Computed values

bare W(110), reaction Mo(cht)(CO)3 → C10H7MoO3* + H* (by C-H scission; Mo(cht)(CO)3 = tricarbonyl(cycloheptatriene)molybdenum) at a full inhibitor layer of (dimethylamino)trimethylsilane (bound by SiMe3(NMe2) → SiC5H14N* + ½ H2; 2.0 per nm²), less one molecule per cell,, 1.48 nm² cell by r2SCAN+rVV10 (remark: an unconfirmed saddle; other bonds change too) → Bader atomic charge of the W atom taking part in the reaction, at the transition state 0.24 e, Bader atomic charge of the C atom taking part in the reaction, at the transition state -0.41 e, Bader atomic charge of the H atom taking part in the reaction, at the transition state -0.15 e